First-principles data

According to CCSD(T)//ωB97X-D3(BJ), the gas-phase reaction e + SiClBr → SiBr + Cl⁺ + 2e (remark: not checked against measurements) has an Eth (thermochemical, 0 K) of 17.24 eV.
According to PBE0-D3(BJ)//ωB97X-D3(BJ), e + TaOCl3 → Cl + TaOCl2+ + 2e (dissociative ionization, gas phase) (remark: not checked against measurements) has an Eth (thermochemical, 0 K) of 13.50 eV.
According to ωB97M-V//ωB97X-D3(BJ), the gas-phase dissociative ionization e⁻ + Si(CH2SiMe3)(OMe)3 → Si(CH2SiMe3)(OMe)2 + OCH3⁺ (rearranged) + 2 e⁻ (remark: not checked against measurements) has an Eth (thermochemical, 0 K) of 12.44 eV.
At the r2SCAN-D4//ωB97X-D3(BJ) level, the gas-phase electron-impact dissociative ionization e + CH2=CF → CH2C⁺ + F + 2e (parent molecule: 1-fluorovinyl radical) (remark: not checked against measurements) shows an Eth (thermochemical, 0 K) of 15.41 eV.
According to PBE0-D3(BJ)//ωB97X-D3(BJ), the gas-phase dissociative ionization e⁻ + Zr(CH2Ph)Cl3 → Zr(CH2Ph)Cl2 + Cl⁺ + 2 e⁻ (remark: not checked against measurements) has an Eth (thermochemical, 0 K) of 17.66 eV.
According to r2SCAN-D4//ωB97X-D3(BJ), the gas-phase dissociative ionization e⁻ + i-C3F7I → CF3CFICF2 + F⁺ + 2 e⁻ (parent molecule: heptafluoro-2-iodopropane) has an Eth (thermochemical, 0 K) of 22.49 eV.
According to ωB97M-V//ωB97X-D3(BJ), the gas-phase dissociative ionization e⁻ + TeCl(OiPr) → Te(OiPr) + Cl⁺ + 2 e⁻ (remark: not checked against measurements) has an Eth (thermochemical, 0 K) of 15.70 eV.
According to PBE0-D3(BJ)//ωB97X-D3(BJ), the electron-impact fragmentation of WOCl4(OH2) gas into the cation WOCl3(OH2)⁺ and the atomic anion Cl⁻ (remark: not checked against measurements) has an Eth (thermochemical, 0 K) of 7.01 eV.
At the CCSD(T)//ωB97X-D3(BJ) level, the gas-phase dissociative electron attachment e⁻ + dmae → (CH3)2NCH2CHO + H⁻ (parent molecule: 2-dimethylaminoethoxyl radical) (remark: not checked against measurements) shows an Eth (thermochemical, 0 K) of -0.02 eV.
At the PBE0-D3(BJ)//ωB97X-D3(BJ) level, the gas-phase dissociative ionization e⁻ + NMe → N⁺ + CH3 + 2 e⁻ (remark: not checked against measurements) shows an Eth (thermochemical, 0 K) of 18.02 eV.
According to PBE0-D3(BJ)//ωB97X-D3(BJ), the gas-phase dissociative ionization e⁻ + ZnH(NEt2) → Zn(NEt2)⁺ + H + 2 e⁻ (remark: not checked against measurements) has an Eth (thermochemical, 0 K) of 10.34 eV.
At the r2SCAN-D4//ωB97X-D3(BJ) level, the gas-phase electron-impact dissociative ionization TiF + e⁻ → F⁺ + Ti + 2e⁻ (remark: not checked against measurements; a ground state's spin is unsure) shows an Eth (thermochemical, 0 K) of 24.09 eV.
At the CCSD(T)//ωB97X-D3(BJ) level, the gas-phase ion-pair formation e⁻ + SiEt(NMe2) → SiEt⁺ + NMe2⁻ + e⁻ (remark: not checked against measurements) shows an Eth (thermochemical, 0 K) of 10.37 eV.
At the B2GP-PLYP-D3(BJ)//ωB97X-D3(BJ) level, the gas-phase dissociative ionization e⁻ + GeCl2(NEtMe) → GeCl(NEtMe)⁺ + Cl + 2 e⁻ (remark: not checked against measurements) shows an Eth (thermochemical, 0 K) of 10.27 eV.
According to r2SCAN-D4//ωB97X-D3(BJ), the gas-phase dissociative ionization e⁻ + BH3(NHMe2) → BH2(NHMe2) + H⁺ + 2 e⁻ (remark: not checked against measurements) has an Eth (thermochemical, 0 K) of 17.70 eV.
At the ωB97M-V//ωB97X-D3(BJ) level, the gas-phase dissociative ionization e⁻ + SiMe(NHMe) → SiMe⁺ + NHMe + 2 e⁻ (remark: not checked against measurements) shows an Eth (thermochemical, 0 K) of 11.13 eV.
At the PBE0-D3(BJ)//ωB97X-D3(BJ) level, the gas-phase dissociative ionization e⁻ + AlH(OEt) → AlH + OEt⁺ (rearranged) + 2 e⁻ (remark: not checked against measurements) shows an Eth (thermochemical, 0 K) of 9.76 eV.
According to r2SCAN-D4//ωB97X-D3(BJ), the electron-impact fragmentation of ScHCl2 gas into the cation ScHCl⁺ and the atomic anion Cl⁻ (remark: not checked against measurements) has an Eth (thermochemical, 0 K) of 8.55 eV.
According to PBE0-D3(BJ)//ωB97X-D3(BJ), the gas-phase dissociative electron attachment e⁻ + SiF3(OPh) → SiF2(OPh) + F⁻ (remark: not checked against measurements) has an Eth (thermochemical, 0 K) of 3.52 eV.
At the PBE0-D3(BJ)//ωB97X-D3(BJ) level, the gas-phase dissociative electron attachment e⁻ + SiMe3(OEt) → SiMe3⁻ + OEt (remark: not checked against measurements; a structure keeps a stray imaginary mode) shows an Eth (thermochemical, 0 K) of 4.00 eV.
According to CCSD(T)//ωB97X-D3(BJ), the gas-phase ion-pair formation e⁻ + CF3CF=CHF → CF3CFCF⁺ (rearranged) + H⁻ + e⁻ (parent molecule: (Z)-1,2,3,3,3-pentafluoropropene) (remark: not checked against measurements) has an Eth (thermochemical, 0 K) of 11.82 eV.
At the ωB97M-V//ωB97X-D3(BJ) level, the gas-phase ion-pair formation e⁻ + MgCl(SMe) → MgCl⁺ + SMe⁻ + e⁻ (remark: not checked against measurements) shows an Eth (thermochemical, 0 K) of 9.05 eV.
At the r2SCAN-D4//ωB97X-D3(BJ) level, the gas-phase dissociative electron attachment e⁻ + MoCl2(NCMe)2 → MoCl(NCMe)2 + Cl⁻ (NCMe: acetonitrile) (remark: not checked against measurements) shows an Eth (thermochemical, 0 K) of 0.98 eV.
At the ωB97M-V//ωB97X-D3(BJ) level, the gas-phase reaction e + TaHCl2 → TaCl2 + H⁺ + 2e (remark: not checked against measurements; a ground state's spin is unsure) shows an Eth (thermochemical, 0 K) of 16.60 eV.
According to r2SCAN-D4//ωB97X-D3(BJ), the gas-phase dissociative electron attachment e⁻ + TiH(NHMe)3 → TiH(NHMe)2 + NHMe⁻ (remark: not checked against measurements) has an Eth (thermochemical, 0 K) of 3.37 eV.
At the ωB97M-V//ωB97X-D3(BJ) level, the gas-phase dissociative ionization e⁻ + RuCp(CO)2 → RuCp(CO)⁺ + CO + 2 e⁻ (remark: not checked against measurements; far from the other functionals) shows an Eth (thermochemical, 0 K) of 8.51 eV.
At the B2GP-PLYP-D3(BJ)//ωB97X-D3(BJ) level, the gas-phase reaction e + NiOI → NiI + O⁺ + 2e (remark: not checked against measurements; the double hybrid and the other functionals disagree) shows an Eth (thermochemical, 0 K) of 15.98 eV.
At the CCSD(T)//ωB97X-D3(BJ) level, the EI fragmentation HfCl3(OH) + e⁻ → [OH]⁺ + HfCl3 + 2e⁻ (gas phase) (remark: not checked against measurements) shows an Eth (thermochemical, 0 K) of 18.73 eV.
At the PBE0-D3(BJ)//ωB97X-D3(BJ) level, O atom elimination from ClO3 upon gas-phase electron capture to leave the ClO2⁻ anion (remark: not checked against measurements) shows an Eth (thermochemical, 0 K) of -0.30 eV.
According to PBE0-D3(BJ)//ωB97X-D3(BJ), the gas-phase reaction e + AlF3(CO) → AlF2(CO) + F⁺ + 2e (remark: not checked against measurements) has an Eth (thermochemical, 0 K) of 23.91 eV.
At the CCSD(T)//ωB97X-D3(BJ) level, the gas-phase ion-pair formation e⁻ + PH(OMe) → P(OMe)⁺ + H⁻ + e⁻ (remark: not checked against measurements) shows an Eth (thermochemical, 0 K) of 10.31 eV.
At the B2GP-PLYP-D3(BJ)//ωB97X-D3(BJ) level, the electron-induced dipolar dissociation of gaseous SiCl3(NH2) into SiCl3⁺ and NH2⁻ (remark: not checked against measurements) shows an Eth (thermochemical, 0 K) of 11.80 eV.